Simulation summary

When Ni<sub>5</sub>Ti<sub>3</sub> (space group Amm2) is calculated with MEAM (force field), the transverse speed of sound in a polycrystal is 2.879 km/s and the elastic Debye temperature is 409.8 K.